Calculated properties

α-Al$_2$O$_3$, Cl$_\text{O}$–Ca$_\text{Al}$, charge +2, spin 1, about C1 symmetry, nucleus: Cl with 3 Al at 2.14 to 2.25 Å and 1 Ca at 2.50 Å, part of the defect, 6.03 Å from the atom with the most spin
functional: PBEsol on HSE06 geometries
remark: the isotropic part lacks core polarization; in a test radical the isotropic part was over 25% off the all-electron value
isotropic ³⁵Cl hyperfine coupling a: 0.78 MHz
axial ³⁵Cl hyperfine coupling b (A∥ = a + 2b): 1.77 MHz

beta-Ga$_2$O$_3$ (No. 12), Fe$_\text{Ga}$–Cl$_\text{O}$, charge +1, spin 5/2, on the O site with 3 Ga at a mean 1.91 Å and the Ga site with 6 O at a mean 2.00 Å, about C1 symmetry, nucleus: Cl with 2 Ga at 2.27 to 2.40 Å and 1 Fe at 2.40 Å, part of the defect, 2.4 Å from the atom with the most spin
functional: PBEsol on HSE06 geometries
remark: the isotropic part lacks core polarization; in a test radical the isotropic part was over 25% off the all-electron value
isotropic ³⁵Cl hyperfine coupling a: 7.59 MHz
axial ³⁵Cl hyperfine coupling b (A∥ = a + 2b): 2.67 MHz